DFT results

compound; case; method; remark; result
amorphous SiO2 with 4.1 Si-CH3 per nm²; inhibitor layer of aniline (bound by aniline → C6H6N* + H*, opening a bond of the surface), 1.45 nm² cell; HSE06-D3(BJ)//r²SCAN+rVV10; "r2SCAN+rVV10 missed its lab check on layers' densities and losses; one patch of a glass that a learned potential made; sensitive to the site; the slab may have a lower form; this layer may not form"; number of molecules per unit area at saturation (until sites run out or further molecules gain over 1.2 eV less than the first) 2.1 molecules per nm²
a-HfO2 (6.7 OH/nm²); inhibitor layer of trimethylamine (bound by NMe3 → NMe3*), 1.19 nm² surface unit cell; HSE06-D3(BJ)//r²SCAN+rVV10; "r2SCAN+rVV10 missed its lab check on layers' densities and losses; one more molecule would fit; one patch of a glass that a learned potential made; this layer may not form"; number of molecules per unit area at saturation (until sites run out or further molecules gain over 0.5 eV less than the first) 0.8 molecules per nm²
bare Cu(111); inhibitor layer of methanethiol (bound by MeSH → CH3S* + ½ H2), 1.48 nm² cell; rev-vdW-DF2//r²SCAN+rVV10; r2SCAN+rVV10 missed its lab check on layers' densities and losses; number of molecules per unit area at saturation (until sites run out or further molecules gain over 0.9 eV less than the first) 6.1 molecules per nm²
clean Mo(110); inhibitor layer of butylamine (bound by BuNH2 → C4H10N* + ½ H2), 1.54 nm² surface unit cell; optB88-vdW//r²SCAN+rVV10; r2SCAN+rVV10 missed its lab check on layers' densities and losses; number of molecules per unit area at saturation (until sites run out or further molecules gain over 1.2 eV less than the first) 5.9 molecules per nm²
amorphous Al2O3 with 7.2 OH per nm²; inhibitor layer of ethanol (bound by EtOH + OH* → C2H5O* + H2O), 1.11 nm² cell; optB88-vdW//r²SCAN+rVV10; "r2SCAN+rVV10 missed its lab check on layers' densities and losses; one patch of a glass that a learned potential made; the slab has a lower form"; number of molecules per unit area at saturation (until sites run out or further molecules gain over 0.6 eV less than the first) 5.4 molecules per nm²
clean W(110); inhibitor layer of butyl(dimethylamino)dimethylsilane (bound by SiMe2(nBu)(NMe2) → SiC8H20N* + ½ H2), 1.48 nm² surface unit cell; RPBE//r²SCAN+rVV10; r2SCAN+rVV10 missed its lab check on layers' densities and losses; number of molecules per unit area at saturation (until sites run out or further molecules gain over 1.5 eV less than the first) 2.0 molecules per nm²